{"compound": "NaBiHf2O6", "space_group": "R3", "system": "neutral H interstitial, 40-atom cell, from the pure elements", "method": "SevenNet-l3i5 (machine-learned potential)", "formation energy [eV]": 0.90}
{"compound": "Ag4Al3", "space_group": "P1", "system": "neutral boron in an interstitial position, 28-atom supercell, Al-rich conditions", "method": "HSE06 hybrid DFT", "remark": "doubtful: it includes the strain energy of another functional's geometry", "formation energy [eV]": 1.11}
{"compound": "Ni4Cu3Al", "space_group": "Pmm2", "system": "neutral copper vacancy (site 3 of 3), 32-atom host supercell, chemical potentials taken from the elemental phases", "method": "r2SCAN+rVV10", "formation energy [eV]": 1.53}
{"compound": "Ni3Si4", "space_group": "P-1", "system": "neutral silicon vacancy (6-fold site), 35-atom supercell, Ni-rich conditions", "method": "r2SCAN meta-GGA", "formation energy [eV]": 1.62}
{"compound": "TiPtAl", "space_group": "P63/mmc", "system": "neutral platinum vacancy, 36-atom host supercell, chemical potentials taken from the elemental phases", "method": "PET-OMat-S (machine-learned potential)", "formation energy [eV]": 3.08}
{"compound": "Ag4GaSn", "space_group": "C2/m", "system": "neutral silver interstitial, 24-atom host supercell, chemical potentials taken from the elemental phases", "method": "BEEF-vdW", "remark": "doubtful: it includes the strain energy of another functional's geometry", "formation energy [eV]": 1.47}
{"compound": "Zr3Au2In", "space_group": "P4/mmm", "system": "neutral In vacancy, 24-atom cell, from the pure elements", "method": "HSE06 hybrid DFT", "remark": "doubtful: it includes the strain energy of another functional's geometry", "formation energy [eV]": 3.04}
{"compound": "Ti10ZnSb5", "space_group": "C2", "system": "neutral titanium-on-antimony antisite defect (next to 10 Ti), 32-atom host supercell, chemical potentials taken from the elemental phases", "method": "HSE06 hybrid DFT", "remark": "doubtful: it includes the strain energy of another functional's geometry", "formation energy [eV]": 2.15}
{"compound": "HfMnO4", "space_group": "P2/c", "system": "neutral manganese vacancy, 24-atom host supercell, chemical potentials taken from the elemental phases", "method": "r2SCAN meta-GGA", "remark": "not the ground state; doubtful", "formation energy [eV]": 10.93}
{"compound": "LaCu10In", "space_group": "Pmmm", "system": "neutral copper vacancy (site 3 of 5), 24-atom host supercell, chemical potentials taken from the elemental phases", "method": "PET-OMat-S (machine-learned potential)", "formation energy [eV]": 0.68}
{"compound": "Cs2SrMgBi2", "space_group": "P-4m2", "system": "neutral Cu interstitial, 24-atom cell, from the pure elements", "method": "WC", "remark": "doubtful: it includes the strain energy of another functional's geometry", "formation energy [eV]": 1.88}
{"compound": "CrPd2O6", "system": "neutral chromium-on-palladium antisite defect in a sheet, 27-atom host supercell, chemical potentials taken from the elemental phases", "method": "TPSS", "remark": "doubtful: it includes the strain energy of another functional's geometry", "formation energy [eV]": -4.03}
{"compound": "Mg3Ga2Si3N8", "space_group": "P-4", "system": "neutral magnesium-on-gallium antisite defect (site 2 of 2), 32-atom host supercell, chemical potentials taken from the elemental phases", "method": "PET-OMat-S (machine-learned potential)", "formation energy [eV]": -0.27}
{"compound": "Zr3Ge", "space_group": "P1", "system": "neutral zirconium-on-germanium antisite defect, 32-atom supercell, Zr-rich conditions", "method": "r2SCAN meta-GGA", "formation energy [eV]": 0.95}
{"compound": "Au5Ag", "space_group": "P4/mmm", "system": "neutral Ag vacancy, 24-atom cell, Ag-rich", "method": "MS-B86bl", "remark": "doubtful: it includes the strain energy of another functional's geometry", "formation energy [eV]": 1.02}
{"compound": "GaAl3Sb4", "space_group": "I-42m", "system": "neutral Sb vacancy, 32-atom cell, from the pure elements", "method": "r2SCAN meta-GGA", "remark": "doubtful", "formation energy [eV]": 3.52}
{"compound": "In2Al2N3P", "space_group": "P3m1", "system": "neutral phosphorus-on-indium antisite defect (4-fold site), 32-atom host supercell, chemical potentials taken from the elemental phases", "method": "OFR2", "remark": "doubtful: it includes the strain energy of another functional's geometry", "formation energy [eV]": -1.61}
{"compound": "neptunium diarsenide (NpAs2)", "space_group": "P4/nmm", "system": "neutral neptunium vacancy, 24-atom supercell, As-rich conditions", "method": "DFT (PBEsol)", "formation energy [eV]": 2.24}
{"compound": "Y3Fe4Ga4", "space_group": "I-42m", "system": "neutral gallium-on-iron antisite defect, 33-atom host supercell, chemical potentials taken from the elemental phases", "method": "HSE06 hybrid DFT", "remark": "doubtful: it includes the strain energy of another functional's geometry", "formation energy [eV]": -1.20}
{"compound": "InGaAsSb", "space_group": "P2221", "system": "neutral oxygen in an interstitial position, 32-atom host supercell, chemical potentials taken from the elemental phases", "method": "r2SCAN+D4", "formation energy [eV]": -1.39}
{"compound": "SnGe5", "space_group": "P1", "system": "neutral germanium vacancy (site 5 of 10), 36-atom supercell, Ge-rich conditions", "method": "HSE06 hybrid DFT", "remark": "doubtful: it includes the strain energy of another functional's geometry", "formation energy [eV]": 2.55}
{"compound": "CaScSe2", "space_group": "P4/nmm", "system": "neutral scandium-on-selenium antisite defect (next to 1 Ca and 5 Sc), 32-atom host supercell, chemical potentials taken from the elemental phases", "method": "HSE06 hybrid DFT", "remark": "doubtful: it includes the strain energy of another functional's geometry", "formation energy [eV]": 6.66}
{"compound": "CaH2F4", "space_group": "Fddd", "system": "neutral fluorine vacancy, 28-atom host supercell, chemical potentials taken from the elemental phases", "method": "MS0", "remark": "doubtful: it includes the strain energy of another functional's geometry", "formation energy [eV]": 6.10}
{"compound": "Co6BSi2", "space_group": "P-62m", "system": "neutral Si vacancy, 27-atom cell, from the pure elements", "method": "HSE06 hybrid DFT", "remark": "doubtful: it includes the strain energy of another functional's geometry", "formation energy [eV]": 0.25}